1. orthorhombic Ni4ZrTiHfSi4 (Imm2): PBEsol+DMFT largest paramagnetic-state d-shell local moment at long times 0.098 μB, highest instantaneous on-site magnetic moment of the d electrons 1.594 μB, quasiparticle mass renormalisation 1.162